crystal & space group & system & functional & remark & isotropic part of the ¹¹⁵In hyperfine interaction [MHz] & anisotropic ¹¹⁵In hyperfine interaction constant b (A∥ = a + 2b) [MHz] \\
\hline
bixbyite In2O3 & Ia-3 & Ag on In's site, charge +1, spin 1/2, on the In site with 6 O at a mean 2.18 Å, about Ci symmetry, nucleus: In with 6 O at 2.11 to 2.22 Å, 3.84 Å from the atom with the most spin, mean of 2 alike & DD-PBE0 on HSE06 geometries & the isotropic part lacks core polarization & -7.85 & 0.67 \\